DFT results

hydroxylated wurtzite ZnO(0001), with 5.6 bridging OH per nm², surface Zn atom (bonded to 3 O, and to F of the adsorbate; 1.4 Å below the adsorbate-free surface's top heavy atom) beside reacted ClF3 (split into ClF2 (on O and Zn) and F (on Zn)), coverage 0.92 per nm² | r²SCAN ΔSCF on r²SCAN+rVV10 geometries (remark: its lab check passed, but had no case like this; the slab has an unscreened polarization field; other products may be lower) | final-state (screening) part of the Zn 2p3/2 shift (relative to the substrate's own line): 0.27 eV